First-principles data

Formula; Space group; System; Method; Remark; Result
AlCoRuNi; Pmmm, #47; -; GGA-PBEsol; -; "density of states within about 0.2 eV of the Fermi level 1.065 states/eV per atom; mean Fermi velocity 2.214 10⁵ m/s; spin polarisation near the Fermi level -52.40 %; shear modulus (Hill average) 89.71 GPa; Young's modulus (Hill average) 236.4 GPa; largest spin moment on one atom 1.728 μB"
Ni2Ge; Pmmn; -; r2SCAN+rVV10; -; "density of states within about 0.2 eV of the Fermi level 0.386 states/eV per atom; Drude plasma energy (mean over directions) 4.160 eV; resistivity times mean free path, ρλ (mean over directions) 14.01 10⁻¹⁶ Ω m²"
MgNiP; P6_3/mmc, #194; -; MS-B86bl; -; density of states within about 0.2 eV of the Fermi level 0.543 states/eV per atom
YAgSi; P6_3mc, #186; in the YAgGe lattice; LDA; -; density of states within about 0.2 eV of the Fermi level 0.168 states/eV per atom
TaNbAl4; F-43m, #216; in the ZrNbAl4 lattice; WC; -; density of states within about 0.2 eV of the Fermi level 0.708 states/eV per atom
Zr2TiPtSi4; Pm, #6; -; HSE; doubtful: the average over energy may be far from the value at the Fermi level itself, and can even change the other way; density of states within about 0.2 eV of the Fermi level 0.258 states/eV per atom
Mg6InSn; P-6m2, #187; -; optB88-vdW; -; density of states within about 0.2 eV of the Fermi level 0.349 states/eV per atom
SrZnGaN; P4/nmm; -; HISS+SOC; doubtful; density of states within about 0.2 eV of the Fermi level 0.204 states/eV per atom